{"formula": "SnSi23Se48(13-1)", "sg": "#5", "xc": "r2SCAN+rVV10", "specific surface energy [J/m^2]": 0.14}
{"formula": "Ca5UN5(001)", "sg": "#12", "xc": "r2SCAN+rVV10", "specific surface energy [J/m^2]": 1.04}
{"formula": "Sc2Ir5SiB2(311)", "sg": "#127", "xc": "r²SCAN", "specific surface energy [J/m^2]": 2.02}
{"formula": "Hg3BeSe4(210)", "sg": "#215", "xc": "r2SCAN+rVV10", "specific surface energy [J/m^2]": 0.36}
{"formula": "Sc4O3(100)", "sg": "#139", "xc": "r²SCAN", "specific surface energy [J/m^2]": 1.11}
{"formula": "Ti3C2As(10-12)", "sg": "#194", "xc": "r²SCAN", "specific surface energy [J/m^2]": 1.89}
{"formula": "TiRhCu2", "sg": "P4mm", "case": "(110) surface", "xc": "r2SCAN+rVV10", "specific surface energy [J/m^2]": 1.93}
{"formula": "Gd8Al7MoO24", "sg": "P-1", "case": "(021) surface", "xc": "r²SCAN", "specific surface energy [J/m^2]": 1.55}
{"formula": "Co3Ru4(01-15)", "sg": "#166", "xc": "r²SCAN", "specific surface energy [J/m^2]": 2.41}
{"formula": "CsCl-type CaHg(221)", "xc": "r2SCAN+rVV10", "specific surface energy [J/m^2]": 0.91}
{"formula": "K6MnTe4(0001)", "sg": "#186", "xc": "r2SCAN+rVV10", "specific surface energy [J/m^2]": 0.35}
{"formula": "NaAg15Al16Te8Se24(110)", "sg": "#1", "xc": "r²SCAN", "specific surface energy [J/m^2]": 0.42}
{"formula": "hcp Hf", "sg": "P63/mmc", "case": "(10-12) surface", "xc": "r²SCAN", "specific surface energy [J/m^2]": 2.13}
{"formula": "Ti3O4F(010)", "sg": "#12", "xc": "r²SCAN", "specific surface energy [J/m^2]": 0.84}
{"formula": "HfRhCu2(210)", "sg": "#216", "xc": "r2SCAN+rVV10", "specific surface energy [J/m^2]": 2.07}
{"formula": "CoGa3(NO2)4(NO3)16", "sg": "C2", "case": "(10-1) surface, no spin", "xc": "r2SCAN+rVV10", "specific surface energy [J/m^2]": 0.22}
{"formula": "Ca3Al2O6", "sg": "I4/mmm", "case": "(101) surface", "xc": "r²SCAN", "specific surface energy [J/m^2]": 1.06}
{"formula": "TaRu5(0001)", "sg": "#189", "xc": "r²SCAN", "specific surface energy [J/m^2]": 2.51}
{"formula": "Ta2Co3Si", "sg": "P63/mmc", "case": "(0001) surface", "xc": "r²SCAN", "specific surface energy [J/m^2]": 2.74}
{"formula": "K3GdBr6(001)", "sg": "#5", "xc": "r2SCAN+rVV10", "remark": "may be polar", "specific surface energy [J/m^2]": 0.31}
{"formula": "LiBa16Cu31O32(40-1)", "sg": "#12", "xc": "r²SCAN", "specific surface energy [J/m^2]": 0.75}
{"formula": "Re2B3(10-12)", "sg": "#194", "xc": "r²SCAN", "specific surface energy [J/m^2]": 3.77}
{"formula": "Al2S3", "sg": "P-3m1", "case": "(0001) surface", "xc": "r2SCAN+rVV10", "specific surface energy [J/m^2]": 0.13}
{"formula": "Rh3Pb7", "sg": "Im-3m", "case": "(211) surface", "xc": "r²SCAN", "specific surface energy [J/m^2]": 0.50}
{"formula": "CsK3(21-30)", "sg": "#194", "xc": "r2SCAN+rVV10", "remark": "perhaps lowered by a distortion", "specific surface energy [J/m^2]": 0.12}
{"formula": "Ti11Se4", "sg": "C2/m", "case": "(20-1) surface", "xc": "r²SCAN", "specific surface energy [J/m^2]": 1.37}
{"formula": "Cd8Al8Sb8Te7Se(110)", "sg": "#1", "xc": "r²SCAN", "specific surface energy [J/m^2]": 0.51}
{"formula": "CdZnSn2As4", "sg": "I-4", "case": "(102) surface", "xc": "r2SCAN+rVV10", "specific surface energy [J/m^2]": 0.76}
{"formula": "Sc2SeS2(001)", "sg": "#12", "xc": "r²SCAN", "specific surface energy [J/m^2]": 0.67}
{"formula": "Ga7Te10(02-21)", "sg": "#155", "xc": "r²SCAN", "specific surface energy [J/m^2]": 0.30}
{"formula": "antiperovskite Lu3InN(211)", "xc": "r²SCAN", "specific surface energy [J/m^2]": 1.55}
{"formula": "LiSnBr3", "sg": "R3c", "case": "(01-12) surface", "xc": "r2SCAN+rVV10", "specific surface energy [J/m^2]": 0.17}